When Fe2Pt8CoNi5 (space group I-42m) is calculated with LDA (remark: doubtful: it includes the strain energy of another functional's geometry), the enthalpy of formation is -0.04 eV per atom.
We ran PET-OMat-S (machine-learned potential) on Ta$_2$NbGe$_4$Si$_2$ (space group C222, No. 21) and found that its enthalpy of formation is -0.33 eV per atom.
When ordered In$_{0.4}$Ga$_{0.6}$As$_{0.8}$Sb$_{0.2}$ (space group R3m, No. 160) is calculated with PET-OMAD-S (machine-learned potential), the enthalpy of formation is -0.21 eV per atom.
We ran PET-OMat-S+D3(BJ) (machine-learned potential) on a sheet of BiSbTe3 (space group C2/m) (1 layer) and found that its enthalpy of formation is -0.10 eV per atom.